First-principles data

formula; symmetry; case; theory; remark; result
GaN; -; complex formed by gallium-site indium and gallium-site iron, charge +1, spin 2, about Cs symmetry, nucleus: Ga with 4 N at 1.93 to 1.96 Å, 3.22 Å from the atom with the most spin, mean of 2 alike; r²SCAN on HSE06 geometries; -; "quadrupole coupling eQVzz/h of ⁶⁹Ga 8.77 MHz; net spin on the atom (in its Voronoi cell) 0.013 electrons"
β-Ga2O3; C2/m; N on O's site next to S on O's site, charge 0, spin 1/2, on the O site with 3 Ga at a mean 1.91 Å and the O site with 3 Ga at a mean 1.87 Å, about C1 symmetry, nucleus: Ga with 4 O at 1.83 to 1.86 Å, 3.29 Å from the atom with the most spin; PBEsol on HSE06 geometries; "this charge is never the stable one; the sign means little, as η is near 1"; quadrupole coupling eQVzz/h of ⁶⁹Ga -14.4 MHz